Simulation summary

Ag$_{2}$CuAsO$_{4}$ (P1, #1), Sr replacing Ag, 1a site at (0.17, 0.75, 0.53) by r2SCAN with HSE06 band edges → (0/+) CTL above the VBM 0.99 eV, (0/+) CTL below the CBM 0.11 eV
Ca3GeI8 (R-3m) by r2SCAN+rVV10 → distance between the nearest germanium and iodine atoms 3.03 Å, distance between the nearest calcium and iodine atoms 3.11 Å
Tb2SiCl2 (P-3m1), interstitial Cl, in the growth that favours it most by r2SCAN+rVV10 with HSE06 band edges → E$_{form}$ (E$_{F}$ at midgap) 2.12 eV
alpha-alumina (R$\bar{3}$c, #167), Al monovacancy neighboring Si replacing Al by r²SCAN (remark: Si_Al–v_Al(-4) may not be converged; Si_Al–v_Al can rearrange into a lower defect) → (4-/2-) CTL above the VBM 7.25 eV